PBE+SOC gives NaCl-type NaH a calculated bandgap energy of 3.8 eV.
GGA-PBEsol gives tetragonal Ru$_2$Co$_3$Au$_3$ [P4mm] (uniaxial strain ε = -1% along [100]) a volume per atom of 14 A^3/atom.
GGA-PBEsol predicts that hexagonal CrMoN$_2$ [P6$_3$/mmc] (biaxially strained by +3.6% in the (0001) plane) has a (0001) out-of-plane strain of -1.847 %.
GGA-PBEsol gives Cd2SnSiO6 [R3] (-3.6% biaxial strain in the (10-10) plane, other dimensions held) an average electron effective mass of 0.24 m₀.
r²SCAN+rVV10 gives Cr [Im-3m] (remark: doubtful) a density of states within about 0.2 eV of the Fermi energy of 0.609 states/eV per atom, a mean Fermi speed of 5.740 10⁵ m/s, an unscreened plasma energy averaged over polarisation directions of 7.267 eV and an orientationally averaged ρλ figure of merit of 6.017 10⁻¹⁶ Ω m².
GGA-PBE predicts that monoclinic ZnCdPb$_4$O$_6$ [Cm] has a mass density of 6.910 g/cm³, a nearest-neighbor distance averaged over all atoms of 2.185 Å, a unit cell dimension a of 12.16 Å, a unit cell dimension b of 5.808 Å, a lattice parameter c of 7.686 Å and a cell angle beta (conventional cell) of 102.5 degrees.
SCAN predicts that orthorhombic PdNiSi$_2$ [Pmn2$_1$] (biaxially strained by +0.5% in the (100) plane) has a density of states within about 0.2 eV of the Fermi energy of 0.257 states/eV per atom.
HSE predicts that TiVO4 [I-4m2] (+3.6% uniaxial strain along [001]) has a largest single-site spin moment (m$_{max}$) of 0.903 μB.
GGA-PBE gives tetragonal Ba$_2$PbNb$_3$O$_9$ [P4/mmm] (at a pressure of 5 GPa) (remark: doubtful) a density of states within about 0.4 eV of the Fermi energy of 0.274 states/eV per atom.
PET-OMAD-S (machine-learned potential) predicts that GeSiCSn [R3m] has a volume per atom of 18 A^3/atom.
PBE0@PBE predicts that trigonal BeZnSeTe [P3m1] (biaxially strained by -1.5% in the (0001) plane) has a calculated minimum direct energy gap of 2.849 eV.
HSE gives an atomically thin sheet of ScFeCl$_6$ (under an in-plane biaxial strain of +1%) a largest single-site spin moment (m$_{max}$) of 4.081 μB.
GGA-PBEsol predicts that an atomically thin sheet of Al$_6$Se$_5$S (under an in-plane biaxial strain of +0.5%) has an E$_{strain}$ of 0.290 meV/atom and an average in-plane stress (tensile positive) of 0.473 N/m.
PET-OMAD-S (machine-learned potential) gives tetragonal barium titanium molybdenum oxide Ba₂TiMoO₆ [P4/mmm, #123] ((001) biaxial strain, ε = -1%) an E$_{strain}$ of 2.959 meV/atom and a ⟨σ$_∥$⟩ (tension positive) of -3.803 GPa.
GGA-PBE gives trigonal Ta$_2$WCo$_9$ [P$\bar{3}$m1] a mass density of 12.57 g/cm³, a nearest-neighbor distance averaged over all atoms of 2.538 Å, a unit cell dimension a of 5.117 Å, a lattice parameter c of 6.269 Å and an average W-site bond length (12 nearest neighbors) of 2.544 Å.
GFN1-xTB (tight binding) predicts that monoclinic WMoSSe$_3$ [Cm] has a volume per atom of 19 A^3/atom.